When monoclinic FrH5I2O6F4 (P21/c, monoclinic) is calculated with r2SCAN meta-GGA, the ⟨V_Bader⟩(Fr) is 39.8 Å³, the ⟨V_Bader⟩(H) is 1.5 Å³, the ⟨V_Bader⟩(I) is 15.5 Å³, the ⟨V_Bader⟩(O) is 17.9 Å³ and the ⟨V_Bader⟩(F) is 16.8 Å³.